Within r²SCAN+rVV10, La₃MnGaSe₇ (P6₃) (at T = 300 K) is found to have a median phonon mean free path for heat conduction of 34 nm, a median group velocity of heat-carrying phonons of 2.0 km/s and a median heat-carrier lifetime of 14 ps. Within r²SCAN+rVV10, Rb₂GeS₃ (C2/m) (at T = 300 K) is found to have a median phonon mean free path for heat conduction of 6.7 nm, a median group velocity of heat-carrying phonons of 1.8 km/s and a median heat-carrier lifetime of 3.5 ps.